1. hafnium dioxide [No. 29], Ti dopant on a Hf site (Ti_Hf), charge -2, spin 1, about C1 symmetry, nucleus: O with 3 Hf at 2.03 to 2.14 Å, 3.55 Å from the atom with the most spin: PBEsol on HSE06 geometries (remark: the electron may be partly the host's own) isotropic ¹⁷O hyperfine coupling a -3.40 MHz, axial ¹⁷O hyperfine coupling b (A∥ = a + 2b) -0.65 MHz, quadrupole coupling eQVzz/h of ¹⁷O 1.33 MHz, net spin on the atom (in its Voronoi cell) 0.017 electrons